Compound; Space group; Case; Functional; Remark; Result
tetragonal AgAlHg₂Te₄; I4̄2m, no. 121; -; hybrid DFT (HSE06); -; volume 33.0 Å^3/atom
monoclinic CsSbF₄ (cesium tetrafluoroantimonate); C2, no. 5; (100) surface plane, 7.5 Å film; r2SCAN+D3(BJ)-ATM; -; γ_surf 0.17 J/m2
Ta3Nb4C3N4; P3m1; S substituting for N (site 3 of 4), 8.33% S; MS-B86bl; -; electronic DOS in a window of about ±0.4 eV centered on the Fermi energy 0.417 states/eV per atom
CaMg3; P63/mmc; (10-11) surface, 7.9 Å film; MS-PBEl; -; electronic DOS in a window of about ±0.2 eV centered on the Fermi energy 0.736 states/eV per atom
V3Cr2Ru; P4/mmm; (101) surface, 8.3 Å film; hybrid DFT (HSE06); -; electronic DOS in a window of about ±0.2 eV centered on the Fermi energy 0.472 states/eV per atom
monoclinic AlBi₄InSe₈; P2/m, no. 10; -; SG4; -; volume 25.5 Å^3/atom
tetragonal B₂Mg₂NiRh₅; P4/mbm, no. 127; neutral Mg vacancy, 40-atom cell; DFT (r2SCAN); -; "electronic DOS in a window of about ±0.4 eV centered on the Fermi energy 0.546 states/eV per atom; spin polarization near the Fermi level -23.49 %"
cubic BiDyPd; F4̄3m, no. 216; -; BEEF-vdW; -; "electronic DOS in a window of about ±0.4 eV centered on the Fermi energy 1.738 states/eV per atom; spin polarization near the Fermi level -82.21 %; largest on-site spin moment 4.588 μ_B"
monoclinic BaSe₄Sn₂Sr; P2/m, no. 10; substitutional P impurity at the Se site (next to 1 Ba, 3 Sn and 2 Sr), 1 in 16; r2SCAN-L; doubtful: it includes the strain energy of another functional's geometry; ΔE_sub 2.01 eV
monoclinic Cd₂Hg₆SSe₃Te₄; Pm, no. 6; -; PET-OMat-S (machine-learned potential); -; incompressibility 37 GPa
orthorhombic C₂CsO₂Rb; Cmcm, no. 63; -; DFT (r2SCAN); -; formation enthalpy -0.96 eV per atom
NaAcTe2; R-3m; (11-20) surface, 9.4 Å film; PET-MAD-S 1.6 (machine-learned potential); -; γ_surf 0.59 J/m2